Computed values

crystal & method & remark & log10 of an upper bound on the high-pressure rate constant in s⁻¹ (200 °C) & log10 of an upper bound on the high-pressure rate constant in s⁻¹ (300 °C) & log10 of an upper bound on the high-pressure rate constant in s⁻¹ (400 °C) \\
\hline
gas-phase reaction Cr(CO)3 → Cr(CO)2 + CO & a collision-limit estimate on PBE0-D3(BJ) & not checked against measurements; a ground state's spin is unsure & 3.1 & 5.4 & 7.1 \\